Pd2 Si2 Y1 (space group I4/mmm)
functional: r²SCAN
percent change of axes for 1 percent of volume (a): 0.43
percent change of axes for 1 percent of volume (c): 0.14

IrWO6 (space group P21/c), at 300 K
functional: r²SCAN
cubic forces at classical thermal displacements percent of harmonic: 14
four phonon percent of heat carrying phonons scattering: 7
tunnelling percent of conductivity: 5

Ag1 Cd2 Ga1 Se4 (space group I-42m), valence-band holes
functional: HSE06 with spin–orbit coupling
Seebeck coefficient at 900 K (doping 1e+18 per cm³): 687 μV/K
Seebeck coefficient at 900 K (doping 1e+19 per cm³): 489 μV/K
Seebeck coefficient at 900 K (doping 1e+20 per cm³): 298 μV/K
Seebeck coefficient at 900 K (doping 1e+21 per cm³): 138 μV/K

MgGa2SiAs4 (space group I-42m)
functional: r²SCAN
elastic constant (C11): 108 GPa
elastic constant (C12): 48.8 GPa
elastic constant (C13): 52.1 GPa
elastic constant (C33): 98.4 GPa
elastic constant (C44): 51.9 GPa
elastic constant (C66): 48.5 GPa

Sr3GaN3 (space group P63/m)
functional: HSE06 with spin–orbit coupling
undoped carriers of each sign (900 K): 1.7e+16 per cm³

Ruddlesden-Popper Ba2ZrO4, Ba 3d, reference: barium, in space group 229
functional: r²SCAN
binding energy from the valence band top: 778.15 eV
binding energy shift: -2.35 eV
initial state part of the shift: -4.14 eV
screening part of the shift: 1.78 eV

Nb3 S5 (space group P1)
functional: r²SCAN with spin–orbit coupling
remark: The undoped crystal's own electrons and holes change the coefficient by 10 μV/K or more up to 10²⁰ per cm³ at 300 K, up to 10²⁰ at 600 K and up to 10²¹ at 900 K, and the second set's often at heavier doping and lower temperature too. Those values hang on the overlap, and on giving electrons and holes the same relaxation time. r2SCAN can close a real gap. HSE06 gives these bands no gap
undoped conductivity over relaxation time (third, 300 K): 3.7 ×10¹⁸ per Ω m s
undoped conductivity over relaxation time (third, 600 K): 5.7 ×10¹⁸ per Ω m s
undoped conductivity over relaxation time (third, 900 K): 7.3 ×10¹⁸ per Ω m s

Bi1 Se2 (space group C2/m)
functional: r²SCAN and r²SCAN+rVV10
highest polar longitudinal frequency: 197 cm-1